Calculated properties

| Crystal | Space group | System | Theory | Remark | Result |
|---|---|---|---|---|---|
| HfSi2C3 | P3m1 | Ta_Si (site 3 of 4), substituted fraction x = 1/16 | WC | doubtful: it includes the strain energy of another functional's geometry | ΔE_sub 1.49 eV |
| NbFeO4 | C2/m | F_O (site 2 of 4), substituted fraction x = 1/24 | r2SCAN | not the ground state | ΔE_sub -0.99 eV |
| CaSrCsO6I | R3 | - | r2SCAN | doubtful: two programs disagree under PBEsol | mean distance to the closest neighbouring atom 2.076 Å |
| MoAg2Br6 | R-3 | two-dimensional crystal, N = 2 layers | optB86b-vdW+SOC | - | work function Φ 6.01 eV |